Computed values

r²SCAN predicts that LiCaAlN₂ [P2₁/c] has a net spin moment of 0.00 μB per atom. r²SCAN+rVV10 gives Li₄SrAs₂ [R-3m] a net spin moment of 0.00 μB per atom. r²SCAN predicts that Ni₄CuGa₃ [P4/mmm] has a net spin moment of 0.00 μB per atom. r²SCAN gives Ca3NbO6 [R-3] (remark: the magnetic order is undecided) a net spin moment of 0.10 μB per atom. r²SCAN+U gives HfVI₆ [P-31m] a net spin moment of 0.00 μB per atom. GGA-PBEsol predicts that K₃Au₃Sb₂ [R-3m] has a net spin moment of 0.00 μB per atom. HSE gives monoclinic NiP₂ [C2/c] a net spin moment of 0.00 μB per atom. optB86b-vdW predicts that InAsTe3 [R3m] has a net spin moment of 0.00 μB per atom. r²SCAN+U+rVV10 predicts that Ni₂V₄O₉ [C2/c] has a net spin moment of 0.00 μB per atom. r²SCAN gives Sr2Nb2O7 [Cmc21] a net spin moment of 0.00 μB per atom. r²SCAN+U gives 2H-CuAlO2 [P63/mmc] a net spin moment of 0.00 μB per atom. r²SCAN gives Cu₄ZrSe₄ [P-43m] a net spin moment of 0.00 μB per atom. r²SCAN gives Na5ReO6 [C2/m] a net spin moment of 0.00 μB per atom. r²SCAN+rVV10 predicts that ZnInSbTe [R3m] has a net spin moment of 0.00 μB per atom. r²SCAN predicts that Ti₂Mn₄Al₃ [P-3m1] has a net spin moment of 0.00 μB per atom. r²SCAN+U gives Cu₂NiO₃ [Pmmn] a net spin moment of 0.00 μB per atom.